{"formula": "Hf-Pd-Zn compound HfPd6Zn5", "sg": "Cmmm", "case": "neutral Zn-on-Pd antisite defect (next to 2 Hf, 4 Pd and 6 Zn), cell size N_atoms = 36", "xc": "GGA-PBEsol", "density of states within about 0.4 eV of the Fermi level [states/eV per atom]": 0.363}
{"formula": "Nb-Mo compound Nb3Mo5", "sg": "Im-3m", "case": "Ti atom occupying a Nb lattice site, substituted fraction x = 1/12", "xc": "HSE06", "density of states within about 0.4 eV of the Fermi level [states/eV per atom]": 0.498}
{"formula": "Ti2Br3ClI2", "sg": "Pm", "xc": "LDA", "remark": "doubtful: the cells may differ in a second way, such as a distortion that only some of them made, so their differences needn't come from the stated change", "density of states within about 0.4 eV of the Fermi level [states/eV per atom]": 1.010}
{"formula": "platinum selenide (Pt3Se4)", "sg": "R-3m", "xc": "HISS", "density of states within about 0.4 eV of the Fermi level [states/eV per atom]": 0.250}
{"formula": "ordered Hf0.5Zr0.5C", "sg": "P3m1", "case": "Ti atom occupying a Zr lattice site (site 2 of 3), substituted fraction x = 1/9", "xc": "LDA", "density of states within about 0.4 eV of the Fermi level [states/eV per atom]": 0.156}
{"formula": "Mg-Y-Ag compound MgY2Ag", "sg": "Fm-3m", "case": "Au atom occupying an Ag lattice site, substituted fraction x = 1/8", "xc": "BEEF-vdW", "density of states within about 0.4 eV of the Fermi level [states/eV per atom]": 1.079}
{"formula": "La2IrPt3Ga4", "sg": "C222", "case": "Pb substituting for Ga (site 2 of 3), 1 in 12", "xc": "GGA-PBEsol", "density of states within about 0.4 eV of the Fermi level [states/eV per atom]": 0.539}
{"formula": "W (tungsten)", "measured": "shear modulus 150 GPa, Young's modulus 410 GPa (bcc, 293 K), C11 501 GPa (bcc, single crystal, 298 K), C12 201 GPa (single crystal), C44 160 GPa (bcc)", "xc": "SG4", "density of states within about 0.4 eV of the Fermi level [states/eV per atom]": 0.471, "shear modulus (Hill average) [GPa]": 159.2, "Young's modulus (Hill average) [GPa]": 410.9, "elastic constant C11 [GPa]": 548.5, "elastic constant C12 [GPa]": 216.5, "elastic constant C44 [GPa]": 154.8}
{"formula": "zirconium rhodium silicide (Zr2Rh3Si)", "sg": "R-3m", "case": "neutral interstitial N, cell size N_atoms = 24", "xc": "OFR2", "density of states within about 0.4 eV of the Fermi level [states/eV per atom]": 0.581}
{"formula": "Sc-Hf-Al compound ScHf3Al8", "sg": "P3m1", "xc": "LDA", "density of states within about 0.4 eV of the Fermi level [states/eV per atom]": 0.424}
{"formula": "strontium copper oxide (SrCu2O3)", "sg": "Pmmn", "case": "Br atom occupying an O lattice site (6-fold site), substituted fraction x = 1/24", "xc": "HSE03", "density of states within about 0.4 eV of the Fermi level [states/eV per atom]": 0.264}
{"formula": "La8Ge5Te", "sg": "I-4", "case": "Pb atom occupying a Ge lattice site (site 1 of 2), substituted fraction x = 1/10", "xc": "AM05", "density of states within about 0.4 eV of the Fermi level [states/eV per atom]": 0.738}
{"formula": "Sr-Ir-Zn compound Sr2IrZn", "sg": "R3m", "case": "La atom occupying a Sr lattice site (site 1 of 2), substituted fraction x = 1/14", "xc": "GAM", "density of states within about 0.4 eV of the Fermi level [states/eV per atom]": 0.618}
{"formula": "ZrAgSn2", "sg": "P4/mmm", "xc": "HSE06", "density of states within about 0.4 eV of the Fermi level [states/eV per atom]": 0.419}
{"formula": "ordered In0.5Al0.5P0.5Sb0.5", "sg": "P3m1", "case": "neutral In vacancy defect, cell size N_atoms = 36", "xc": "LDA", "density of states within about 0.4 eV of the Fermi level [states/eV per atom]": 0.192}
{"formula": "ScRh2PtB", "sg": "P2/m", "case": "Zn substituting for Pt, 1 in 6", "xc": "r²SCAN+SOC", "density of states within about 0.4 eV of the Fermi level [states/eV per atom]": 0.232}
{"formula": "LaZrGe", "sg": "I4/mmm", "case": "Sn substituting for Ge, 1 in 10", "xc": "HSE06", "density of states within about 0.4 eV of the Fermi level [states/eV per atom]": 1.055}
{"formula": "calcium rhodium indium antimonide (Ca2Rh4InSb3)", "sg": "C222", "case": "Ge atom occupying a Sb lattice site (5-fold site), substituted fraction x = 1/9", "xc": "GGA-PBEsol", "density of states within about 0.4 eV of the Fermi level [states/eV per atom]": 0.564}
{"formula": "Pt-Ni-Cu-Al compound Pt2NiCuAl6", "sg": "P3m1", "case": "Zn atom occupying an Al lattice site (next to 3 Cu and 3 Pt), substituted fraction x = 1/24", "xc": "HSE06", "density of states within about 0.4 eV of the Fermi level [states/eV per atom]": 0.170}
{"formula": "palladium sulfide (Pd3S)", "sg": "Cmcm", "case": "Sb atom occupying a Pd lattice site (10-fold site), 8.33% Sb-doped", "xc": "LDA", "density of states within about 0.4 eV of the Fermi level [states/eV per atom]": 0.569}
{"formula": "B1 scandium monosulfide", "xc": "LDA", "density of states within about 0.4 eV of the Fermi level [states/eV per atom]": 0.502}
{"formula": "WTaSe3Te", "sg": "P3m1", "xc": "HSE06", "density of states within about 0.4 eV of the Fermi level [states/eV per atom]": 0.326}
{"formula": "ordered NbWS1.5Se2.5", "sg": "Pm", "case": "neutral S-on-Se antisite defect (site 5 of 5), cell size N_atoms = 24", "xc": "HISS", "density of states within about 0.4 eV of the Fermi level [states/eV per atom]": 0.279}
{"formula": "Sc-Ru-Rh-Ga compound Sc3RuRh2Ga3", "sg": "P-62m", "case": "neutral Sc vacancy defect, cell size N_atoms = 27", "xc": "r²SCAN", "density of states within about 0.4 eV of the Fermi level [states/eV per atom]": 0.627}